DFT results

crystal & symmetry & theory & density of states within about 0.2 eV of the Fermi energy [states/eV per atom] \\
\hline
CrCoB8 & C2/m & r²SCAN+rVV10 & 0.312 \\